Calculated properties

| Formula | Space group | Method | K_0 [GPa] |
|---|---|---|---|
| ordered Cu₂Cd₀.₅Zn₀.₅GeO₄ | P2/c | r2SCAN | 150 |
| ordered In₀.₅Al₀.₅Se | C2/c | r²SCAN+rVV10 | 24 |